First-principles data

GaAl2InSb4 (space group I-4) / GGA-PBEsol / formation energy per atom -0.1 eV per atom
GaCuC4N4 (space group P-43m) / MS1 / volume 20 Å³/atom